Computed values

When a (0001) film of Fe2Co2Ge (~12 Å thick, indexed on the ordered crystal's axes, outermost Fe replaced by Ni) is calculated with GAM, the density of states N(E) averaged over approximately E_F ± 0.2 eV is 0.889 states/eV per atom, the spin polarization near the Fermi level is -58.44 % and the highest spin magnetic moment among all atomic sites is 2.809 μB.